Calculated properties

| Formula | Space group | Case | Method | Remark | Result | experiment |
|---|---|---|---|---|---|---|
| trigonal ScInCu2O4 | #164 | - | r²SCAN+D3(BJ) | doubtful | harmonic average of the effective mass of holes over crystal directions 2.296 m₀ | - |
| tetragonal AlIn2Sb3 | #119 | - | DFT (PBEsol) | - | calculated direct band gap 0.198 eV | - |
| monoclinic NbTaO5 | #11 | - | DFT (PBEsol) | - | conduction-band effective mass 0.56 m₀ | - |
| Ti2Pt2GeSi | Pmn21 | - | DFT (PBE) | - | D_calc 10.51 g/cc; average nearest-neighbour interatomic distance 2.510 Å; a 3.861 Å; unit cell dimension b 6.415 Å; unit-cell parameter c 7.481 Å; avg. NN distance at the Pt site (12 neighbors) 2.796 Å | - |
| ZrNbMn | Imma | - | DFT (PBE) | - | atomic volume 17.3 Å3/atom | - |
| MgCr2O4 | Fd-3m | - | MACE-MPA-0 (machine-learned potential) | not the ground state | incompressibility 161 GPa | bulk modulus 189 GPa (spinel) |
| monoclinic Bi4NO4Br | #12 | - | DFT-LDA | - | E_form -0.79 eV per atom | - |
| La4AgAuCu2Se8 | P2 | +3% uniaxial strain along [010], other dimensions held | DFT (PBEsol) | - | E_strained − E_unstrained 3.914 meV/atom; uniaxial stress (+ tensile, − compressive) 1.793 GPa | - |
| CoRh | P4/mmm | at 12 GPa | RPBE | - | total magnetic moment per atom 0.91 Bohr magnetons per atom | - |
| rhombohedral Al3BiO6 | #146 | - | revPBE | - | harmonic average of the effective mass of holes over crystal directions 1.685 m₀ | - |
| NaF | F-43m | - | DFT-LDA | - | E_form -2.73 eV per atom | NaF (villiaumite, Fm-3m): formation enthalpy -576.6 kJ/mol |
| tetragonal Hf2LaNaO6 | #123 | - | MACE-MPA-0+D3(BJ) (machine-learned potential) | - | atomic volume 13.6 Å3/atom | - |
| orthorhombic ZnHgCdTe3 | #44 | - | PET-OMAD-S (machine-learned potential) | without LO-TO splitting | ω_max(Γ) 174 cm⁻¹ | - |
| tetragonal Sn2InCuP4 | #82 | - | DFT (PBEsol) | - | elastic tensor component C33 108.0 GPa; elastic tensor component C44 50.00 GPa | - |
| BN | - | 2D slab | DFT-LDA | - | valence band maximum below the vacuum level 6.13 eV | - |
| tetragonal Gd2O3 | #115 | - | DFT (PBEsol) | - | G_H 45.90 GPa; polycrystalline Young's modulus (Hill) 121.2 GPa; elastic tensor component C11 189.1 GPa; elastic tensor component C12 96.90 GPa; elastic tensor component C13 59.75 GPa; elastic tensor component C33 198.7 GPa | Gd2O3 (monoclinic, C2/m): shear modulus 58 GPa (polycrystal, 293 K, zero porosity, read from graph); Gd2O3 (phase not stated): Young's modulus 124 GPa (ceramic, containing about 2% Tb, sintered at 1500 C) |